Computed values

formula & space group & system & functional & distance from the Ni atom to its nearest neighbour, N (charge 0) [Å] & displacement of the Ni atom from the lattice site (charge 0) [Å] & distance from the Ni atom to its nearest neighbour, N (charge -1) [Å] & displacement of the Ni atom from the lattice site (charge -1) [Å] & distance from the Ni atom to its nearest neighbour, N (charge -2) [Å] & displacement of the Ni atom from the lattice site (charge -2) [Å] \\
\hline
Al7BN8 & No. 8 & Ni incorporated on the B sublattice (Ni_B), atomically ordered alloy & HSE06 & 1.94 & 0.07 & 2.03 & 0.12 & 2.06 & 0.27 \\